We ran transition-state theory on r²SCAN+rVV10 on the reaction [C7H6O]* + Ru(tmm)(CO)3 → [C7H6O]Ru(tmm)(CO)2* + CO (Ru(tmm)(CO)3 = tricarbonyl(trimethylenemethane)ruthenium) at a full inhibitor layer of benzaldehyde (bound by benzaldehyde → benzaldehyde*; 2.2 per nm²), less one molecule per cell, on bare TiN(100) (1.78 nm² cell, gas at 10 Pa) (remark: not checked against measurements; from a constrained structure, not a true saddle; with estimated vibrations) and found that its Arrhenius activation energy for reaction from the adsorbed state (250 °C) is 1.55 eV, its log10 of the frequency factor for reaction of the adsorbed molecule in s⁻¹ at 250 °C is 13.1, its log10 of the rate constant from the adsorbed state in s⁻¹ at 250 °C is -1.8 and its log10 of the reaction probability per impingement at T = 250 °C is -11.1. When the reaction C6H15OSi* + H2O → C6H16OSi + OH* at a full inhibitor layer of butyl(dimethylamino)dimethylsilane (bound by SiMe2(nBu)(NMe2) + H* → SiC6H15* + C2H7N; 2.5 per nm²) on amorphous HfO2 with 6.7 OH per nm² (1.19 nm² cell, gas at 10 Pa) is calculated with transition-state theory on optB88-vdW//r²SCAN+rVV10 (remark: r2SCAN+rVV10 missed its lab check on layers' densities and losses; crowded by its periodic images; one patch of a glass that a learned potential made), the Arrhenius activation energy for reaction from the adsorbed state (250 °C) is 0.59 eV, the log10 of the rate constant from the adsorbed state in s⁻¹ at 250 °C is 7.5 and the log10 of the reaction probability per impingement at T = 250 °C is -4.9. We ran transition-state theory on rev-vdW-DF2//r²SCAN+rVV10 on the reaction HfCp2Me2 → C12H15Hf* + H* (by C-H scission; HfCp2Me2 = bis(cyclopentadienyl)dimethylhafnium) at a full inhibitor layer of butanethiol (bound by BuSH → C4H9S* + ½ H2; 5.7 per nm²), less one molecule per cell, on clean Ru(0001) (A = 1.57 nm², P = 10 Pa) (remark: not checked against measurements; an unconfirmed saddle; the inhibitors move aside, over an unknown barrier; with estimated vibrations) and found that its Arrhenius activation energy for reaction from the adsorbed state (250 °C) is 1.83 eV, its log10 of the rate constant from the adsorbed state in s⁻¹ at 250 °C is -7.1, its log10 k_r (reverse reaction, k_r in s⁻¹) at 250 °C is 4.8 and its log10 of the reaction probability per impingement at T = 250 °C is -20.1. When the reaction C4H7O2* + H2 → nPrCOOH + H* at a full inhibitor layer of butanoic acid (bound by nPrCOOH → C4H7O2* + ½ H2; 6.1 per nm²) on clean Cu(111) (A = 1.48 nm², P = 10 Pa) is calculated with transition-state theory on r²SCAN+rVV10 (remark: this method missed its lab check on layers' densities and losses), the Arrhenius activation energy for reaction from the adsorbed state (250 °C) is 0.64 eV, the log10 of the frequency factor for reaction of the adsorbed molecule in s⁻¹ at 250 °C is 12.9, the log10 of the rate constant from the adsorbed state in s⁻¹ at 250 °C is 6.8, the log10 k_r (reverse reaction, k_r in s⁻¹) at 250 °C is 7.3, the E_a for desorption of the gaseous product (Arrhenius, 250 °C) is 0.56 eV and the log10 of the product desorption prefactor in s⁻¹ (250 °C) is 18.3. When the reaction [C6H6N]* + HfCl4 → Cl* + [C6H6N]HfCl3* at a full inhibitor layer of aniline (bound by aniline → C6H6N* + ½ H2; 3.5 per nm²), less one molecule per cell, on W(110), with half a layer of O in threefold hollows (2×1) (1.70 nm² cell, gas at 10 Pa) is calculated with transition-state theory on optB88-vdW//r²SCAN+rVV10 (remark: not checked against measurements; from a constrained structure, not a true saddle; with estimated vibrations), the Arrhenius activation energy for reaction from the adsorbed state (250 °C) is 0.39 eV, the log10 of the rate constant from the adsorbed state in s⁻¹ at 250 °C is 9.4 and the log10 of the forward turnover frequency in s⁻¹ at 250 °C, neglecting the reverse reaction is 3.5. We ran transition-state theory on ωB97M-V//r²SCAN+rVV10 on the reaction O-H* + Ta(NtBu)(NMe2)3 → O-Ta(NtBu)(NMe2)2* + HNMe2 (Ta(NtBu)(NMe2)3 = (tert-butylimido)tris(dimethylamido)tantalum) at a full inhibitor layer of (dimethylamino)trimethylsilane (bound by SiMe3(NMe2) + H* → SiC3H9* + C2H7N; 2.8 per nm²) on amorphous SiO2 with 4.1×10¹⁴ OH/cm² (A = 1.45 nm², P = 10 Pa) (remark: not checked against measurements; from a constrained structure, not a true saddle; one patch of a glass that a learned potential made; the slab has a lower form; with estimated vibrations) and found that its Arrhenius activation energy for reaction from the adsorbed state (250 °C) is 1.84 eV, its log10 of the rate constant from the adsorbed state in s⁻¹ at 250 °C is -6.0, its log10 k_r (reverse reaction, k_r in s⁻¹) at 250 °C is 4.4 and its log10 of the reaction probability per impingement at T = 250 °C is -19.3. When the reaction MoCl5 → MoCl4* + Cl* at a full inhibitor layer of pyridine (bound by pyridine → C5H4N* + ½ H2; 5.2 per nm²) on clean c-TaN(100), distorted (A = 1.54 nm², P = 10 Pa) is calculated with transition-state theory on r²SCAN+rVV10 (remark: not checked against measurements; each molecule is taken to wait as the bound ion; from a constrained structure, not a true saddle; its electronic state is in doubt; the adsorbed precursor is ionized, so this holds only at about one per cell; the ideal slab's distortion is peculiar to this cell; the reference layer relaxed to a lower form; with estimated vibrations), the Arrhenius activation energy for reaction from the adsorbed state (400 °C) is 1.29 eV, the log10 of the frequency factor for reaction of the adsorbed molecule in s⁻¹ at 400 °C is 10.4, the log10 of the rate constant from the adsorbed state in s⁻¹ at 400 °C is 0.8 and the log10 of the forward turnover frequency in s⁻¹ at 400 °C, neglecting the reverse reaction is 0.8.